| Crystal | Space group | Functional | Remark | Formation enthalpy [eV/atom] |
|---|---|---|---|---|
| NbAu2Zn intermetallic | #225 | MACE-MPA-0 (machine-learned potential) | - | 0.0 |
| RuCrIr6 intermetallic | #123 | PET-OMat-S (machine-learned potential) | not the ground state | -0.1 |